Calculated properties

- low-density a-InGaZnO₄ model with ρ = 5.24 g·cm⁻³, Ga atom (bonded to 4 O; 2.41 Å from the defect) at interstitial H (charge -1; as a hydroxyl; nearest metals Ga at 2.4 Å, Zn at 2.5 Å, Ga at 2.6 Å, Zn at 2.6 Å and Zn at 3.0 Å): r²SCAN (remark: such values missed their lab check; a learned potential made the glass; metals trap two of the electrons, and in HSE06 such forms are almost never as stable as charge +1; includes a lasting rearrangement of the glass) quadrupole coupling C_Q of ⁷¹Ga 36.2 MHz, field-gradient asymmetry η 0.09
- amorphous mixed oxide of indium, gallium and zinc in the atomic proportions 2:1:1, Ga atom (bonded to 4 O at 1.83 to 1.89 Å) (the 2nd highest in coupling of 3 such), defect-free, quenched sample 6: HSE06 on r2SCAN geometries (remark: such values missed their lab check; a learned potential made the glass) quadrupole coupling C_Q of ⁷¹Ga 16.1 MHz
- amorphous Ga2O3, Ga atom (bonded to 5 O at 1.81 to 2.04 Å), defect-free, quenched sample 2: r2SCAN with semicore states (remark: such values missed their lab check; a learned potential made the glass) quadrupole coupling C_Q of ⁷¹Ga -28.9 MHz
- non-crystalline Ga-Zn oxide of metal composition Ga:Zn = 1:5, Ga atom (with a share of the trapped electrons; neighbours O at 1.82, 1.88 and 1.89 Å; nearest metal Ga at 2.59 Å; 1.58 Å from the defect) at an O vacancy (charge 0; the missing O was bonded to 2 Ga and 1 Zn; nearest metals Ga at 1.4 Å, Ga at 1.6 Å, Zn at 1.7 Å, Zn at 3.3 Å and Zn at 3.4 Å): HSE06 on r2SCAN geometries (remark: such values missed their lab check; a learned potential made the glass; the sign means little, as η is near 1) quadrupole coupling C_Q of ⁷¹Ga -9.4 MHz, field-gradient asymmetry η 0.93
- amorphous mixed oxide of indium, gallium and zinc in the atomic proportions 1:3:6, Ga atom (bonded to 4 O at 1.81 to 1.90 Å), defect-free, quenched sample 1: HSE06 on r2SCAN geometries (remark: such values missed their lab check; a learned potential made the glass) quadrupole coupling C_Q of ⁷¹Ga -19.9 MHz
- amorphous mixed oxide of indium, gallium and zinc in the atomic proportions 1:3:2, Ga atom (bonded to 4 O; 3.88 Å from the defect) at interstitial H (charge -1; as a hydroxyl; nearest metals Zn at 2.2 Å, Ga at 2.5 Å, Ga at 2.7 Å, In at 2.8 Å and Ga at 3.0 Å): r²SCAN (remark: such values missed their lab check; a learned potential made the glass; it may ionize in a larger cell; metals trap two of the electrons, and in HSE06 such forms are almost never as stable as charge +1; includes a lasting rearrangement of the glass) quadrupole coupling C_Q of ⁷¹Ga -15.1 MHz, field-gradient asymmetry η 0.57
- amorphous In-Ga-Zn oxide (In:Ga:Zn = 1:2:1), Ga atom (bonded to 4 O; 3.54 Å from the defect) at an O vacancy holding one H (charge +1; as H on metal; the missing O was bonded to 3 Ga; nearest metals Ga at 1.7 Å, Ga at 2.7 Å, Zn at 3.2 Å, Ga at 3.3 Å and Zn at 3.5 Å): r²SCAN (remark: such values missed their lab check; a learned potential made the glass) quadrupole coupling C_Q of ⁷¹Ga -21.7 MHz, field-gradient asymmetry η 0.24
- non-crystalline Ga-Zn oxide of metal composition Ga:Zn = 2:1, Ga atom (bonded to 6 O at 1.90 to 2.20 Å), defect-free, quenched sample 2: r²SCAN (remark: such values missed their lab check; a learned potential made the glass) quadrupole coupling C_Q of ⁷¹Ga -18.2 MHz, field-gradient asymmetry η 0.68
- amorphous In-Ga oxide (In:Ga = 1:2), Ga atom (bonded to 4 O at 1.85 to 1.91 Å), defect-free, quenched sample 1: r2SCAN with semicore states (remark: such values missed their lab check; a learned potential made the glass) quadrupole coupling C_Q of ⁷¹Ga 15.8 MHz
- amorphous mixed oxide of indium, gallium and zinc in the atomic proportions 3:1:1, Ga atom (bonded to 5 O at 1.87 to 2.16 Å), defect-free, quenched sample 4: LAK on r2SCAN geometries (remark: such values missed their lab check; a learned potential made the glass) quadrupole coupling C_Q of ⁷¹Ga -13.8 MHz
- amorphous mixed oxide of indium, gallium and zinc in the atomic proportions 5:1:6, Ga atom (bonded to 4 O; 3.71 Å from the defect) at an O vacancy (charge +2; the missing O was bonded to 2 In and 2 Zn; nearest metals In at 2.2 Å, Zn at 2.2 Å, Zn at 2.2 Å, In at 2.3 Å and Zn at 3.6 Å): r²SCAN (remark: such values missed their lab check; a learned potential made the glass; includes a lasting rearrangement of the glass) quadrupole coupling C_Q of ⁷¹Ga 34.0 MHz, field-gradient asymmetry η 0.05
- non-crystalline In-Ga oxide of metal composition In:Ga = 1:1, Ga atom (bonded to 4 O; 3.53 Å from the defect) at an O vacancy holding one H (charge -1; as H on metal; the missing O was bonded to 1 In and 2 Ga; nearest metals Ga at 1.9 Å, Ga at 2.1 Å, In at 2.2 Å, In at 3.5 Å and Ga at 3.7 Å): r²SCAN (remark: such values missed their lab check; a learned potential made the glass; metals trap two of the electrons, and in HSE06 such forms are almost never as stable as charge +1; the sign means little, as η is near 1) quadrupole coupling C_Q of ⁷¹Ga 12.9 MHz, field-gradient asymmetry η 0.90
- non-crystalline Ga-Zn oxide of metal composition Ga:Zn = 1:1, Ga atom (bonded to 4 O; 2.41 Å from the defect) at interstitial H (charge -1; as H on metal; nearest metals Zn at 1.7 Å, Zn at 1.9 Å, Ga at 2.4 Å, Ga at 3.2 Å and Zn at 3.3 Å): LAK on r2SCAN geometries (remark: such values missed their lab check; a learned potential made the glass; usually not the lowest form at this charge) quadrupole coupling C_Q of ⁷¹Ga -16.4 MHz
- amorphous mixed oxide of indium, gallium and zinc in the atomic proportions 1:1:2, Ga atom (bonded to 4 O at 1.80 to 1.88 Å), defect-free, quenched sample 1: r²SCAN (remark: such values missed their lab check; a learned potential made the glass) quadrupole coupling C_Q of ⁷¹Ga 19.8 MHz, field-gradient asymmetry η 0.76
- amorphous Ga-Zn oxide (Ga:Zn = 5:1), Ga atom (bonded to 5 O; 3.53 Å from the defect) at an O vacancy holding one H (charge -1; as H on metal; the missing O was bonded to 3 Ga; nearest metals Ga at 1.3 Å, Ga at 2.0 Å, Ga at 2.4 Å, Ga at 3.0 Å and Ga at 3.5 Å): HSE06 on r2SCAN geometries (remark: such values missed their lab check; a learned potential made the glass; metals trap two of the electrons, and in HSE06 such forms are almost never as stable as charge +1) quadrupole coupling C_Q of ⁷¹Ga 12.1 MHz